Calculated properties

r2SCAN on r2SCAN+rVV10 geometries predicts that a C atom (bonded to 3 H and N; one of 10 alike) of intact adsorbed Ta(NMe2)5 on amorphous Al2O3 with 7.2 OH per nm² (coverage 0.45 per nm²) (remark: one small patch, and a learned potential made the glass; the surface is metastable, as it has a lower form; partly dissociated, with a bond stretched by over 18%; at best metastable, as a reacted form is lower; a bond of the surface opens) has a Bader effective charge of carbon in the ground state of 0.42 e, a Bader charge on core-ionised C, counting the hole's positive charge of -0.72 e, a Bader electrons gained by the adsorbate upon core-hole creation (overestimates the charge transfer) of 0.07 and a difference between the highest and lowest initial-state C 1s shifts of like atoms of 0.52 eV. DFT-r2SCAN gives Ga_Si–Cl_C in 4H-carborundum (space group P6₃mc) (4H polytype, charge 0, on the Si site with 4 C at 1.89 to 1.90 Å and the C site with 4 Si at 1.88 to 1.90 Å) a 3-atom average of the C net atomic charge (Bader) at 2.4 Å from the defect center of -2.52 e, a 2-atom average of the Si net atomic charge (Bader) at 2.8 Å from the defect center of 2.75 e, a q_Bader(Si) for one atom 3.1 Å from the defect center of 2.00 e, a mean net Bader charge of 3 carbon atoms located 3.3 Å from the center of the defect (algebraically lower of 2 site types there) of -2.80 e, an average Bader charge of 2 C atoms 3.3 Å from the defect center (higher-valued of 2 types at that distance) of -2.77 e and a 3-atom average of the Si net atomic charge (Bader) at 3.8 Å from the defect center of 2.78 e. r2SCAN on r2SCAN+rVV10 geometries gives a C atom (bonded to H, 2 C and Sc; one of 10 alike) of intact adsorbed ScCp3 on bare Cu(111) (coverage 1.14 per nm²) (remark: partly dissociated, with a bond stretched by over 18%; a charge-transfer final state, so the main line may lie higher) a Bader charge on core-ionised C, counting the hole's positive charge of -1.29 e and a Bader electrons gained by the adsorbate upon core-hole creation (overestimates the charge transfer) of 0.78. r2SCAN on r2SCAN+rVV10 geometries predicts that a C atom (bonded to H and 2 C, and to 3 Ru of the surface) of intact adsorbed HfCp2Me2 on clean Ru(0001) surface (coverage 0.99 per nm²) (remark: partly dissociated, with a bond stretched by over 18%) has a Bader effective charge of carbon in the ground state of -0.20 e, a Bader charge on core-ionised C, counting the hole's positive charge of -1.15 e and a Bader electrons gained by the adsorbate upon core-hole creation (overestimates the charge transfer) of 0.86. r2SCAN on r2SCAN+rVV10 geometries predicts that a C atom (in C4H12NSi; bonded to 3 H and C; one of 2 alike) of the adsorbed product of the step SiH2(NEt2)2 → SiH2(NEt2)* + NEt2* on pristine TiN(100) (coverage 0.86 per nm²) (remark: the program warned about the relaxation's electronic state; the product may have lower forms; the hole is probably overscreened in this small cell) has a Bader charge on core-ionised C, counting the hole's positive charge of -1.14 e and a Bader electrons gained by the adsorbate upon core-hole creation (overestimates the charge transfer) of 0.57. r2SCAN on r2SCAN+rVV10 geometries predicts that a C atom (in a molecule with no bond to the surface; bonded to O and 2 C; one of 2 alike) of intact adsorbed 2,2,6,6-tetramethyl-3,5-heptanedione (enol) on β-Si₃N₄(0001) (6.0 NH₂/nm², 6.0 NH/nm²) (coverage 0.67 per nm²) (remark: less sure, as electrons probably drifted into a level that the hole pulls down) has a Bader charge on core-ionised C, counting the hole's positive charge of -0.26 e and a Bader electrons gained by the adsorbate upon core-hole creation (overestimates the charge transfer) of 0.09. r2SCAN on r2SCAN+rVV10 geometries gives a C atom (bonded to 3 H and In; C-In 2.17 Å) of intact adsorbed InMe3 on pristine GaN(10-10) (coverage 1.01 per nm²) (remark: at best metastable, as a reacted form is lower) a Bader effective charge of carbon in the ground state of -0.41 e, a Bader charge on core-ionised C, counting the hole's positive charge of -1.21 e and a Bader electrons gained by the adsorbate upon core-hole creation (overestimates the charge transfer) of 0.17. r2SCAN on r2SCAN+rVV10 geometries predicts that a C atom (in C6H17N3Zr; bonded to 2 H, N and Zr) of the adsorbed product of the step O-Zr(NMe2)3* + O → O-Zr(NMe2)2(NMeCH2)* + OH (earlier: Zr(NMe2)4 binds at O-H and loses NMe2 as HNMe2) on α-cristobalite SiO2(101) with 4.9 single silanols per nm² (coverage 0.61 per nm²) (remark: the product may have lower forms) has a Bader effective charge of carbon in the ground state of 0.21 e and a C local magnetic moment (spin part, ground state) of 0.27 μB.